Formula & Space group & Case & Theory & Result \\
\hline
ZrHfY & #156 & - & DFT (r2SCAN) & basal-plane ρλ 10.65 10⁻¹⁶ Ω m²; out-of-plane (c-axis) ρλ product 11.11 10⁻¹⁶ Ω m² \\
CuAl$_{2}$Mo & #123 & - & DFT (PBEsol) & basal-plane ρλ 8.210 10⁻¹⁶ Ω m²; out-of-plane (c-axis) ρλ product 8.297 10⁻¹⁶ Ω m²; Poisson's ratio (Hill) 0.344; polycrystalline longitudinal sound velocity 6.026 km s⁻¹; transverse elastic wave velocity in the polycrystal 2.942 km s⁻¹; Debye characteristic temperature from elastic data 408.7 K \\
AuBaGe & #187 & - & DFT (r2SCAN) & basal-plane ρλ 12.85 10⁻¹⁶ Ω m²; out-of-plane (c-axis) ρλ product 53.44 10⁻¹⁶ Ω m² \\
TaTi2Ru & P4/mmm & on the lattice of ZrTi2Ru & DFT (r2SCAN) & basal-plane ρλ 8.401 10⁻¹⁶ Ω m²; out-of-plane (c-axis) ρλ product 19.80 10⁻¹⁶ Ω m² \\
Al$_{2}$PtSr & #160 & - & DFT (r2SCAN) & basal-plane ρλ 15.78 10⁻¹⁶ Ω m² \\
CdPt$_{3}$ & #123 & cell parameters taken from Pt$_{3}$Au & DFT (r2SCAN) & basal-plane ρλ 5.834 10⁻¹⁶ Ω m²; out-of-plane (c-axis) ρλ product 17.50 10⁻¹⁶ Ω m² \\
PdAu & #156 & - & DFT (PBEsol) & basal-plane ρλ 7.660 10⁻¹⁶ Ω m²; out-of-plane (c-axis) ρλ product 17.10 10⁻¹⁶ Ω m² \\
body-centered cubic elemental tantalum & - & uniaxial strain ε = -1.2% along [111] & DFT (PBEsol) & basal-plane ρλ 4.106 10⁻¹⁶ Ω m²; out-of-plane (c-axis) ρλ product 4.151 10⁻¹⁶ Ω m²; E$_{strained}$ − E$_{unstrained}$ 1.250 meV atom⁻¹; stress along the uniaxial loading direction (positive for tension) -2.020 GPa \\
Mo2Ir & I4/mmm & - & DFT (PBEsol) & basal-plane ρλ 8.115 10⁻¹⁶ Ω m²; out-of-plane (c-axis) ρλ product 10.60 10⁻¹⁶ Ω m² \\
SnNiAuIn & #156 & - & DFT (r2SCAN) & basal-plane ρλ 7.743 10⁻¹⁶ Ω m²; out-of-plane (c-axis) ρλ product 15.24 10⁻¹⁶ Ω m² \\
Pt$_{2}$ScLaGe$_{2}$ & #164 & - & DFT (PBEsol) & basal-plane ρλ 18.59 10⁻¹⁶ Ω m²; out-of-plane (c-axis) ρλ product 18.48 10⁻¹⁶ Ω m²; Poisson's ratio (Hill) 0.304; polycrystalline longitudinal sound velocity 4.394 km s⁻¹; transverse elastic wave velocity in the polycrystal 2.333 km s⁻¹; Debye characteristic temperature from elastic data 289.1 K \\
In$_{2}$AuPd & #164 & - & DFT (r2SCAN) & basal-plane ρλ 8.331 10⁻¹⁶ Ω m²; out-of-plane (c-axis) ρλ product 17.06 10⁻¹⁶ Ω m² \\
Pd$_{2}$Mo & #139 & cell parameters taken from TaPd$_{2}$ & DFT (r2SCAN) & basal-plane ρλ 20.77 10⁻¹⁶ Ω m²; out-of-plane (c-axis) ρλ product 15.21 10⁻¹⁶ Ω m² \\
RuCu3 & P-6m2 & - & DFT (PBEsol) & basal-plane ρλ 5.253 10⁻¹⁶ Ω m²; out-of-plane (c-axis) ρλ product 11.77 10⁻¹⁶ Ω m²; Poisson's ratio (Hill) 0.351; polycrystalline longitudinal sound velocity 5.388 km s⁻¹; transverse elastic wave velocity in the polycrystal 2.582 km s⁻¹; Debye characteristic temperature from elastic data 376.9 K \\
SnYCd$_{2}$N & #123 & - & DFT (r2SCAN) & basal-plane ρλ 26.80 10⁻¹⁶ Ω m²; out-of-plane (c-axis) ρλ product 39.76 10⁻¹⁶ Ω m²; Poisson's ratio (Hill) 0.292; polycrystalline longitudinal sound velocity 4.397 km s⁻¹; transverse elastic wave velocity in the polycrystal 2.383 km s⁻¹; Debye characteristic temperature from elastic data 289.9 K \\
Cd$_{2}$Ru & #123 & - & DFT (PBEsol) & basal-plane ρλ 11.71 10⁻¹⁶ Ω m²; out-of-plane (c-axis) ρλ product 15.13 10⁻¹⁶ Ω m²; Poisson's ratio (Hill) 0.320; polycrystalline longitudinal sound velocity 4.295 km s⁻¹; transverse elastic wave velocity in the polycrystal 2.212 km s⁻¹; Debye characteristic temperature from elastic data 268.9 K \\
ZrAs & R3m & - & DFT (r2SCAN) & basal-plane ρλ 46.50 10⁻¹⁶ Ω m²; out-of-plane (c-axis) ρλ product 87.97 10⁻¹⁶ Ω m² \\
AgPdSc & #107 & cell parameters taken from ScAuAg & DFT (r2SCAN) & basal-plane ρλ 14.14 10⁻¹⁶ Ω m²; out-of-plane (c-axis) ρλ product 10.88 10⁻¹⁶ Ω m² \\
PdIr & #123 & - & optB86b-vdW & basal-plane ρλ 4.973 10⁻¹⁶ Ω m²; out-of-plane (c-axis) ρλ product 4.766 10⁻¹⁶ Ω m² \\
Cu$_{2}$MgAu & #123 & cell parameters taken from AuAgCu$_{2}$ & DFT (r2SCAN) & basal-plane ρλ 7.959 10⁻¹⁶ Ω m²; out-of-plane (c-axis) ρλ product 8.011 10⁻¹⁶ Ω m² \\
RhLaGe & #187 & cell parameters taken from LaNiGe & DFT (PBEsol) & basal-plane ρλ 11.46 10⁻¹⁶ Ω m²; out-of-plane (c-axis) ρλ product 12.99 10⁻¹⁶ Ω m² \\
Ru$_{2}$NbZr & #123 & - & DFT (PBEsol) & basal-plane ρλ 9.740 10⁻¹⁶ Ω m²; out-of-plane (c-axis) ρλ product 8.223 10⁻¹⁶ Ω m² \\
SnCuAu$_{2}$ & #160 & - & DFT (r2SCAN) & basal-plane ρλ 9.916 10⁻¹⁶ Ω m²; out-of-plane (c-axis) ρλ product 11.54 10⁻¹⁶ Ω m² \\
Lu$_{2}$S & #186 & - & DFT (PBEsol) & basal-plane ρλ 25.74 10⁻¹⁶ Ω m²; out-of-plane (c-axis) ρλ product 26.12 10⁻¹⁶ Ω m²; Poisson's ratio (Hill) 0.294; polycrystalline longitudinal sound velocity 3.642 km s⁻¹; transverse elastic wave velocity in the polycrystal 1.966 km s⁻¹; Debye characteristic temperature from elastic data 231.2 K \\
ZrAl2Ga & P4/mmm & on the lattice of ZrZn2Ga & DFT (r2SCAN) & basal-plane ρλ 9.824 10⁻¹⁶ Ω m²; out-of-plane (c-axis) ρλ product 8.086 10⁻¹⁶ Ω m² \\
LaCa & #187 & - & DFT (r2SCAN) & basal-plane ρλ 25.68 10⁻¹⁶ Ω m²; out-of-plane (c-axis) ρλ product 11.42 10⁻¹⁶ Ω m² \\
RhPtMo$_{2}$ & #139 & - & DFT (r2SCAN) & basal-plane ρλ 6.617 10⁻¹⁶ Ω m²; out-of-plane (c-axis) ρλ product 9.638 10⁻¹⁶ Ω m² \\
CuAgCoTi & #99 & - & DFT (r2SCAN) & basal-plane ρλ 10.68 10⁻¹⁶ Ω m²; out-of-plane (c-axis) ρλ product 11.51 10⁻¹⁶ Ω m² \\
La$_{2}$AsTe & #160 & - & DFT (r2SCAN) & basal-plane ρλ 19.20 10⁻¹⁶ Ω m²; out-of-plane (c-axis) ρλ product 87.48 10⁻¹⁶ Ω m² \\
AlTaTi & #194 & - & DFT (PBEsol) & basal-plane ρλ 27.40 10⁻¹⁶ Ω m²; out-of-plane (c-axis) ρλ product 17.05 10⁻¹⁶ Ω m²; Poisson's ratio (Hill) 0.257; polycrystalline longitudinal sound velocity 5.643 km s⁻¹; transverse elastic wave velocity in the polycrystal 3.226 km s⁻¹; Debye characteristic temperature from elastic data 421.2 K \\
PdCu3 & I4/mmm & - & BEEF-vdW & basal-plane ρλ 9.210 10⁻¹⁶ Ω m²; out-of-plane (c-axis) ρλ product 7.838 10⁻¹⁶ Ω m² \\
RhZrSc$_{4}$ & #123 & - & DFT (PBEsol) & basal-plane ρλ 14.84 10⁻¹⁶ Ω m²; Poisson's ratio (Hill) 0.315; polycrystalline longitudinal sound velocity 4.863 km s⁻¹; transverse elastic wave velocity in the polycrystal 2.526 km s⁻¹; Debye characteristic temperature from elastic data 304.7 K \\